Simulation summary

Calculations on dicarbonyl(cyclopentadienyl)(ethyl)ruthenium adsorbed on a full inhibitor layer of acetic acid (bound by AcOH + OH* → C2H3O2* + H2O; 3.4 per nm²) on a-SiO<sub>2</sub> with a surface OH coverage of 4.1 per nm² (1.45 nm² cell, gas at 10 Pa) with transition-state theory on HSE06-D3(BJ)//r2SCAN+rVV10 (remark: not checked against measurements; one patch of a glass that a learned potential made; the slab has a lower form; with estimated vibrations) yield a base-10 logarithm of the equilibrium fractional coverage of the intact adsorbate at 250 °C, without reactions of -7.6.

Calculations on tricarbonyl(trimethylenemethane)ruthenium adsorbed on a full inhibitor layer of 1,3-dimethylimidazol-2-ylidene (bound by IMe → C5H7N2* + ½ H2; 3.4 per nm²) on bare TiN(100) (1.78 nm² cell, gas at 10 Pa) with transition-state theory on rev-vdW-DF2//r2SCAN+rVV10 (remark: not checked against measurements; its electronic state is in doubt; with estimated vibrations) yield a base-10 logarithm of the equilibrium fractional coverage of the intact adsorbate at 250 °C, without reactions of -8.8.

Calculations on Co(CO)3(NO) adsorbed on a full inhibitor layer of aniline (bound by aniline → C6H6N* + ½ H2; 5.4 per nm²) on clean (111) facet of Cu (1.48 nm² cell, gas at 10 Pa) with transition-state theory on rev-vdW-DF2//r2SCAN+rVV10 (remark: not checked against measurements; with estimated vibrations) yield a base-10 logarithm of the equilibrium fractional coverage of the intact adsorbate at 250 °C, without reactions of -11.2.

Calculations on tetrakis(dimethylamido)hafnium adsorbed on a full inhibitor layer of dichlorodimethylsilane (bound by SiMe2Cl2 + H* → SiC2H6Cl* + HCl; 3.3 per nm²), less one molecule per cell, on a-HfO<sub>2</sub> with a surface OH coverage of 6.7 per nm² (1.19 nm² cell, gas at 10 Pa) with transition-state theory on r2SCAN+rVV10 (remark: not checked against measurements; one patch of a glass that a learned potential made; with estimated vibrations) yield a base-10 logarithm of the equilibrium fractional coverage of the intact adsorbate at 250 °C, without reactions of -8.8.

With transition-state theory on optB88-vdW//r2SCAN+rVV10, we obtain for tricarbonyl(trimethylenemethane)ruthenium adsorbed on a full inhibitor layer of (dimethylamino)trimethylsilane (bound by SiMe3(NMe2) → SiC3H9* + C2H6N*; 1.2 per nm²) on (110) face of tungsten with a half monolayer of atomic oxygen adsorbed in threefold hollow positions (2×1 periodicity) (1.70 nm² cell, gas at 10 Pa) (remark: not checked against measurements; the inhibitors move aside, over an unknown barrier; with estimated vibrations) a base-10 logarithm of the equilibrium fractional coverage of the intact adsorbate at 250 °C, without reactions of -11.5.